Simulation summary

With DFT-PBEsol, we obtain for costibite cobalt antimony sulfide (at 5 GPa) (remark: doubtful) an average DOS within approximately ±0.2 eV of the Fermi level of 0.162 states/eV per atom.

With vdW-DF-C09, we obtain for Al2NiTi (Pmc2_1, no. 26) (on the lattice of TiPtAl2) an average DOS within approximately ±0.2 eV of the Fermi level of 0.808 states/eV per atom.